formula & functional & density [g/cm³] & energy above competing phases [meV/atom] & cohesive energy [eV/atom] & states at Fermi level [per eV per atom] & lab value \\
\hline
rock-salt HfC & r2SCAN+rVV10 & 12.74 & -85 & 8.32 & 0.12 & density 12.76 g/cm³ (cubic, theoretical density), cohesive energy 8.505 eV per atom (NaCl type) \\